Calculations on the band of the O-H stretch of hydrogen-bonded OH bonded to Si (the lower in wavenumber of 2 such; one mode per cell) at the reacting site after the step O-H* + SiMe3(NC4H8) → O-SiMe2(NC4H8)* + CH4 on α-cristobalite SiO2(101) with a single-silanol density of 4.9 nm⁻² (computational cell 1.6 nm² in area) with PBEsol (remark: not checked against measurements; the product may have lower forms; rough, from few k-points) yield an IR band intensity per simulation cell (sum over both field directions parallel to the surface) of 1300 km/mol. With PBEsol, we obtain for the band of the bend of CH bonded to two C and Hf (the 4th highest in wavenumber of 5 such; 5 modes per cell) at the reacting site after the step N-H* + Hf(MeCp)2Me(OMe) → N-Hf(MeCp)2(OMe)* + CH4 on β-Si3N4(0001) functionalized with NH2 at 6.0/nm² and NH at 6.0/nm² (computational cell 1.5 nm² in area) (remark: not checked against measurements; the product may have lower forms) an infrared intensity I_⊥ (per cell, field perpendicular to the surface plane) of 18 km/mol.